Ta7Mo, (100)-oriented film, ~9 Å thick ({110} of the parent cubic lattice), outermost Mo replaced by W by r²SCAN => work function φ 4.92 eV
BaCoSi2, (100)-oriented film, film thickness ~10 Å, plane indexed on the ordered lattice, Ca replacing the outermost Ba atoms by SOGGA => work function φ 3.83 eV
tetragonal Sr2Pt2Pd2P3 in I-4m2, (1 0 0) slab, slab thickness = 8.3 Å by LDA => work function φ 3.65 eV
Ag2V3S6Te in P-62m, (10-10) surface, 4.7 Å film by PBEsol => work function φ 4.89 eV
CrRh2, (010)-oriented film, approximately 14 Å in thickness, {10-10}-oriented with respect to the parent hexagonal axes by HSEsol => work function φ 5.00 eV
double perovskite La2NiPtO6, (0 1 0) slab, slab thickness = 8.5 Å by r²SCAN => work function φ 5.25 eV
SrPt2InSb in P21/m, (100) surface, 9.4 Å film by r²SCAN => work function φ 3.88 eV
HfPt2Au, (110)-oriented film, ~12 Å thick, outermost Au replaced by Cu by mBEEF => work function φ 4.67 eV